We ran RPBE//rev-vdW-DF2 on the reaction MoCp2Cl2* → Mo(cyclo[CCHCHCHCH])CpCl2* + H* on Mo(110) precovered with 11.4 Si per nm² (in-plane cell area 1.75 nm²) (remark: the surface itself rearranges) and found that its energy of the transition state relative to the gas-phase reactant is 1.27 eV. When the dissociation of adsorbed CH3CH2I into adsorbed CH2CH2I and H on Rh(111) with 1.9 preadsorbed Cp ligands per nm² (in-plane cell area 1.57 nm²) is calculated with rev-vdW-DF2 (remark: this method missed its lab check on clean surfaces' barriers; any barrier to entering the layer is left out; only an estimate, as no saddle converged; further bonds break past the saddle), the energy of the transition state relative to the gas-phase reactant is -0.36 eV. When the reaction Ru(hfac)2(CO)2* → Ru(hfac)2(CO)* + CO* on Ru(0001) precovered with 5.0 H per nm² (1.59 nm² cell, hfac: hexafluoroacetylacetonate) is calculated with RPBE//rev-vdW-DF2 (remark: the search may have missed a lower arrangement of the layer; any barrier to entering the layer is left out; the top lies below the separated reactants or products), the energy of the transition state relative to the gas-phase reactant is 0.85 eV. We ran rev-vdW-DF2 on the reaction HI* → H* + I* on Ir(111) precovered with 1.9 (Cp) per nm² (1.61 nm² cell) (remark: this method missed its lab check on clean surfaces' barriers; the layer has a lower arrangement that the search missed; counts from the reactant's rearranged layer; the top may be too high, as its layer is in a higher form than the reactant's; any barrier to entering the layer is left out; the saddle is mainly another motion than the bond's breaking) and found that its energy of the transition state relative to the gas-phase reactant is -0.29 eV. When the reaction Ni(tmeda)Cl2* → Ni(CH3N(CH2)CH2CH2N(CH3)CH3)Cl2* + H* on Ni/Si-terminated NiSi(111) precovered with 3.9 I per nm² (1.54 nm² cell, tmeda: tetramethylethylenediamine) is calculated with rev-vdW-DF2 (remark: this method missed its lab check on clean surfaces' barriers; the barrier may be too high, as the path starts above the reactants' lowest state; the barrier may be too low, as DFT didn't follow the whole path; any barrier to entering the layer is left out), the energy of the transition state relative to the gas-phase reactant is 0.28 eV. We ran RPBE//rev-vdW-DF2 on SiI3OH* → SiI3* + OH* on the Si-terminated (10-11) surface of hexagonal MoSi2 (remark: the surface itself rearranges) and found that its energy of the transition state relative to the gas-phase reactant is 1.53 eV. When decomposition of SiH3CH3* to CH3* + SiH3* on C54-structured TiSi2(111) with Si termination and a precoverage of 8.8 Br/nm² (in-plane cell area 1.36 nm²) is calculated with RPBE//rev-vdW-DF2 (remark: the layer has a lower arrangement that the search missed; the surface itself rearranges; the search may have missed a lower arrangement of the layer; may include a further rebuilding of the surface; the layer is metastable; only an estimate, as no saddle converged), the energy of the transition state relative to the gas-phase reactant is 3.38 eV. We ran rev-vdW-DF2 on the SiH2I2* → SiH2I* + I* elementary reaction on Si-terminated NbSi2 ((10-12) facet) with an I precoverage of 5.2 per nm² (in-plane cell area 1.53 nm²) (remark: this method missed its lab check on clean surfaces' barriers; a lower path, on which other bonds change too, may exist) and found that its energy of the transition state relative to the gas-phase reactant is 0.38 eV. When the splitting of surface-bound AlCl3 into surface-bound AlCl2 and Cl on the Al/Sc-terminated (111) face of Al3Sc already carrying 4.3 N(CH3)2 adsorbates per square nanometer (in-plane cell area 1.16 nm²) is calculated with RPBE//rev-vdW-DF2 (remark: the saddle has no imaginary mode on a rigid slab; the surface itself rearranges), the energy of the transition state relative to the gas-phase reactant is 0.89 eV. When the reaction TiF4* → TiF3* + F* on Al-terminated Al3Ti(110) precovered with 5.7 C2H5 per nm² (1.4 nm² cell) is calculated with r²SCAN+rVV10//rev-vdW-DF2 (remark: the same calculation in rev-vdW-DF2 missed its lab check on clean surfaces' barriers; the barrier may be too high, as the path starts above the reactants' lowest state; the saddle has no imaginary mode on a rigid slab; the layer rearranges into a higher form than its reference, and a lower one may exist; any barrier to entering the layer is left out), the energy of the transition state relative to the gas-phase reactant is -0.49 eV. When I transfer to the surface (SiH2I2* → SiH2I* + I*) on the Si-terminated TaSi2(10-12) slab with a preadsorbed Cl layer of 9.2 atoms nm⁻² (in-plane cell area 1.53 nm²) is calculated with optB88-vdW//rev-vdW-DF2 (remark: the same calculation in rev-vdW-DF2 missed its lab check on clean surfaces' barriers; the layer has a lower arrangement that the search missed; the barrier may be too high, as the path starts above the reactants' lowest state; the surface itself rearranges; counts from the reactant's rearranged layer; the top may be too high, as its layer is in a higher form than the reactant's; may include a further rebuilding of the surface; the layer is metastable; DFT didn't follow the whole path), the energy of the transition state relative to the gas-phase reactant is 2.07 eV. We ran RPBE//rev-vdW-DF2 on cleavage of hydrogen from surface-bound CH3CH2CH3, with CH3CHCH3 and H both staying adsorbed, on NiAl(100) terminated by aluminum and found that its energy of the transition state relative to the gas-phase reactant is 1.35 eV. When the reaction IrCl(CO)3* → Ir(CO)3* + Cl* on Si-terminated IrSi(011) (axes b < a < c) precovered with 7.6 Cl per nm² (in-plane cell area 1.57 nm²) is calculated with RPBE//rev-vdW-DF2 (remark: the barrier may be far too high, as the path may not begin at the reactant's lowest pose; the layer rearranges into a higher form than its reference, and a lower one may exist), the energy of the transition state relative to the gas-phase reactant is 3.03 eV. We ran RPBE//rev-vdW-DF2 on the formation of AlI2* and I* from AlI3* on the Al/Co-terminated CoAl(110) slab with Cl preadsorbed at an areal density of 6.6 nm⁻² (in-plane cell area 0.91 nm²) (remark: the saddle has no imaginary mode on a rigid slab; the layer rearranges into a higher form than its reference, and a lower one may exist; any barrier to entering the layer is left out) and found that its energy of the transition state relative to the gas-phase reactant is 1.10 eV. We ran rev-vdW-DF2 on the reaction H2* → 2 H* on Si-terminated PtSi(011) (axes b < a < c) precovered with 12.7 Pt per nm² (in-plane cell area 1.58 nm²) (remark: this method missed its lab check on clean surfaces' barriers; the layer has a lower arrangement that the search missed; the surface itself rearranges; counts from the reactant's rearranged layer; the layer is metastable) and found that its energy of the transition state relative to the gas-phase reactant is -0.15 eV. When the reaction CoH(PF3)4* → CoH(PF3)3* + PF3* on Co/Si-terminated CoSi(100) precovered with 2.6 PF3 per nm² (in-plane cell area 1.56 nm²) is calculated with rev-vdW-DF2 (remark: this method missed its lab check on clean surfaces' barriers; any barrier to entering the layer is left out; an earlier saddle may be higher), the energy of the transition state relative to the gas-phase reactant is -0.68 eV. When the reaction SiHCl3* → SiHCl2* + Cl* on Si-terminated CoSi2(111) precovered with 2.7 Me-amd per nm² (1.49 nm² cell, Me-amd: N,N'-dimethylacetamidinate) is calculated with RPBE//rev-vdW-DF2 (remark: the layer has a lower arrangement that the search missed; the barrier may be too low, as DFT didn't follow the whole path), the energy of the transition state relative to the gas-phase reactant is 1.62 eV. When SiH2I2* → SiHI2* + H* on Br-precovered, Si-terminated tetragonal WSi2(112) (6.4 Br/nm²) (in-plane cell area 1.24 nm²) is calculated with r²SCAN+rVV10//rev-vdW-DF2 (remark: the same calculation in rev-vdW-DF2 missed its lab check on clean surfaces' barriers; the layer has a lower arrangement that the search missed; the surface itself rearranges; the layer rearranges into a higher form than its reference, and a lower one may exist), the energy of the transition state relative to the gas-phase reactant is 1.36 eV. When the reaction Ru(tmm)(CO)3* → Ru(tmm)(CO)2* + CO* on Al-terminated RuAl(100) precovered with 14.9 Al per nm² (1.61 nm² cell, tmm: trimethylenemethane) is calculated with rev-vdW-DF2 (remark: this method missed its lab check on clean surfaces' barriers; the saddle has no imaginary mode on a rigid slab; the surface itself rearranges; the layer is metastable), the energy of the transition state relative to the gas-phase reactant is -2.18 eV. We ran RPBE//rev-vdW-DF2 on the reaction Si(CH3)3(OC(CF3)(CHC(CF3)(O)))* → Si(CH3)2(OC(CF3)(CHC(CF3)(O)))* + CH3* on Cu(111) and found that its energy of the transition state relative to the gas-phase reactant is 3.79 eV.